HSE06-D3(BJ)//r2SCAN+rVV10 run on otherwise H-terminated Si(110), reaction Ge2H6(g) → GeH3* + GeH3* (dissociative adsorption) at two bonded surface atoms (bare Si and bare Si), 1.25 nm² surface cell (remark: not checked against measurements) finished: E_ads before reaction (negative = bound) = -0.69 eV, product energy referenced to the separated reactants, at the energetically preferred site found = -2.77 eV
RPBE//r2SCAN+rVV10 run on hydroxylated α-cristobalite SiO₂(101) surface with a single-silanol density of 4.9 OH/nm², etch step (*NH)3SiF + HCl(g) → (*NH)2SiClF + *NH2 (HCl breaking the Si-N back bond; NH in place of three of the site's O neighbours), 1.63 nm² surface cell (remark: not checked against measurements) finished: E_ads before reaction (negative = bound) = -0.17 eV, energy of reaction, separated reactants to product = 0.59 eV, energy change of reaction from isolated reactants to product, best site found = 0.30 eV